Calculated properties

We ran r2SCAN+rVV10 on non-crystalline Hf-Ti-O (cation ratio Hf:Ti = 52:48) (remark: a learned potential made the glass; this method failed its lab check; its conductivities tend to be low) and found that its kAF (T = 300 K) is 0.925 W/(m K) and its Dth at 300 K is 0.352 mm²/s.
We ran r2SCAN+rVV10 on non-crystalline AlSiON (30.2 at.% Al, 12.9 at.% Si, 28.4 at.% O and 28.4 at.% N) (remark: a learned potential made the glass) and found that its density ρ is 3.04 g/cm3.